| compound | system | method | remark | result |
|---|---|---|---|---|
| La atom dissolved interstitially in amorphous TiN | relaxation started from the biggest holes in the network, averaged over sites | r2SCAN meta-GGA | this method missed its lab check; a learned potential made the glass; single hops understate the barrier to diffusion | barrier of the easiest single hop 2.20 eV; solution energy at the easiest hop's saddle (against bulk La) 2.82 eV |
| an extra Rh atom in amorphous Ta40W35Si25 | relaxed from the largest voids, mean over sites | RPBE on r2SCAN geometries | the same calculation in r2SCAN missed its lab check; a learned potential made the glass; other atoms move most in some hops; the glass settled further at some sites; single hops understate the barrier to diffusion | barrier of the easiest single hop 1.26 eV; solution energy at the easiest hop's saddle (against bulk Rh) 0.83 eV |
| Ru atom dissolved interstitially in amorphous Ti38B25N37 | relaxation started from the biggest holes in the network, averaged over sites | r2SCAN meta-GGA | this method missed its lab check; a learned potential made the glass; single hops understate the barrier to diffusion | barrier of the easiest single hop 1.67 eV; solution energy at the easiest hop's saddle (against bulk Ru) 2.24 eV |
| W atom dissolved interstitially in amorphous Pd80Si20 | relaxation started from the biggest holes in the network, averaged over sites | r2SCAN meta-GGA | this method missed its lab check; a learned potential made the glass; single hops understate the barrier to diffusion | barrier of the easiest single hop 1.03 eV |
| an extra Ti atom in amorphous Ta50C25N25 | relaxed from the largest voids, mean over sites | r2SCAN meta-GGA | this method missed its lab check; a learned potential made the glass; a lower path may be missing; the glass settled further at some sites; single hops understate the barrier to diffusion | barrier of the easiest single hop 2.17 eV; solution energy at the easiest hop's saddle (against bulk Ti) 0.85 eV |
| Al atom dissolved interstitially in amorphous Ni55W45 | relaxation started from the biggest holes in the network, averaged over sites | r2SCAN meta-GGA | this method missed its lab check; a learned potential made the glass; other atoms move most in some hops; single hops understate the barrier to diffusion | barrier of the easiest single hop 2.21 eV |
| Mo atom dissolved interstitially in amorphous Hf41Si11N48 | relaxation started from the biggest holes in the network, averaged over sites | r2SCAN meta-GGA | this method missed its lab check; a learned potential made the glass; single hops understate the barrier to diffusion | barrier of the easiest single hop 1.69 eV; solution energy at the easiest hop's saddle (against bulk Mo) 3.03 eV |
| an extra V atom in amorphous TiN | relaxed from the largest voids, mean over sites | r2SCAN meta-GGA | this method missed its lab check; a learned potential made the glass; the electronic state varies in some hops; single hops understate the barrier to diffusion | barrier of the easiest single hop 1.89 eV; solution energy at the easiest hop's saddle (against bulk V) 1.64 eV |
| Sn atom dissolved interstitially in amorphous TiSi | relaxation started from the biggest holes in the network, averaged over sites | RPBE on r2SCAN geometries | the same calculation in r2SCAN missed its lab check; a learned potential made the glass; other atoms move most in some hops; single hops understate the barrier to diffusion | barrier of the easiest single hop 1.57 eV; solution energy at the easiest hop's saddle (against bulk Sn) 2.88 eV |
| Ag atom dissolved interstitially in amorphous Ta4N5 | relaxation started from the biggest holes in the network, averaged over sites | r2SCAN meta-GGA | this method missed its lab check; a learned potential made the glass; the glass settled further at some sites; some hops end in hardly any well; single hops understate the barrier to diffusion | barrier of the easiest single hop 2.26 eV; solution energy at the easiest hop's saddle (against bulk Ag) 3.56 eV |
| an extra Pd atom in amorphous TiN | relaxed from the largest voids, mean over sites | PBEsol on r2SCAN geometries | the same calculation in r2SCAN missed its lab check; a learned potential made the glass; the glass settled further at some sites; single hops understate the barrier to diffusion | barrier of the easiest single hop 2.28 eV; solution energy at the easiest hop's saddle (against bulk Pd) 2.11 eV |
| Ru atom dissolved interstitially in amorphous Ti47N33O20 | relaxation started from the biggest holes in the network, averaged over sites | PBEsol on r2SCAN geometries | the same calculation in r2SCAN missed its lab check; a learned potential made the glass; single hops understate the barrier to diffusion | barrier of the easiest single hop 1.26 eV; solution energy at the easiest hop's saddle (against bulk Ru) 2.74 eV |